BaSn2Sb2 in #166 by r²SCAN+rVV10 => permittivity at 633 nm (ε1) 21, permittivity at 633 nm (ε2) 11
Sr3Zn2As4 in #12 by r²SCAN+rVV10 => permittivity at 633 nm (ε1) 13, permittivity at 633 nm (ε2) 2.4
PtInSb in P4/nmm by r²SCAN => permittivity at 633 nm (ε1) -1.4, permittivity at 633 nm (ε2) 16
Y2AlS in #63 by r²SCAN => permittivity at 633 nm (ε1) -2.5, permittivity at 633 nm (ε2) 11